First-principles data

gas-phase reaction RuCp(allyl)(CO) → RuCp(allyl) + CO by PBE0-D3(BJ) -> Ru-C bond length to the leaving ligand in the reactant 1.845 Å, total WMBO to the leaving ligand 1.12, relaxed force constant of the bond that breaks 350 N/m, net Bader charge on the leaving group in the reactant -0.23 e, De to unrelaxed fragments 269 kJ mol⁻¹
gas-phase reaction Ru(CO)4(PH3) → Ru(CO)3(PH3) + CO by PBE0-D3(BJ) -> Ru-C bond length to the leaving ligand in the reactant 1.932 Å, total WMBO to the leaving ligand 0.84, relaxed force constant of the bond that breaks 263 N/m, net Bader charge on the leaving group in the reactant -0.16 e, De to unrelaxed fragments 235 kJ mol⁻¹